When C on O's site in beta-Ga2O3 (C2/m) (charge +3, spin 1/2, on the O site with 3 Ga at a mean 1.91 Å, about C1 symmetry, nucleus: Ga with 5 O at 1.88 to 2.04 Å, 2.48 Å from the atom with the most spin) is calculated with r²SCAN on HSE06 geometries (remark: this charge is never the stable one; the isotropic part lacks core polarization; in a test radical the isotropic part was over 25% off the all-electron value), the isotropic ⁶⁹Ga hyperfine coupling a is -30.3 MHz and the axial ⁶⁹Ga hyperfine coupling b (A∥ = a + 2b) is 7.28 MHz.
When the V_Ga-Fᵢ complex in hexagonal GaN (charge +1, spin 3/2, about C3v symmetry, nucleus: Ga with 4 N at 1.94 to 1.98 Å, 4.94 Å from the atom with the most spin) is calculated with DD-PBE0 on HSE06 geometries (remark: a state with opposed spins is lower; the ground state is unsure; the isotropic part lacks core polarization), the isotropic ⁶⁹Ga hyperfine coupling a is -3.07 MHz and the axial ⁶⁹Ga hyperfine coupling b (A∥ = a + 2b) is 0.36 MHz.
We ran r²SCAN on HSE06 geometries on the Zn_Ga-Zn_Ga complex in InGaZnO₄ (P2/m) (Ga and Zn ordered in rows, charge 0, spin 1, about C2h symmetry, nucleus: Ga with 5 O at 1.86 to 2.20 Å, 3.8 Å from the atom with the most spin, mean of 4 alike) (remark: the isotropic part lacks core polarization; in a test radical the isotropic part was over 25% off the all-electron value) and found that its isotropic ⁶⁹Ga hyperfine coupling a is -4.19 MHz and its axial ⁶⁹Ga hyperfine coupling b (A∥ = a + 2b) is 0.13 MHz.
When the V_As-Hᵢ complex in cubic GaAs (charge -1, spin 1/2, about C1 symmetry, nucleus: Ga with 4 As at 2.45 to 2.46 Å, 4.14 Å from the atom with the most spin) is calculated with r²SCAN on HSE06 geometries (remark: this charge is never the stable one; the isotropic part lacks core polarization; in a test radical the isotropic part was over 25% off the all-electron value), the isotropic ⁶⁹Ga hyperfine coupling a is 116 MHz and the axial ⁶⁹Ga hyperfine coupling b (A∥ = a + 2b) is 7.44 MHz.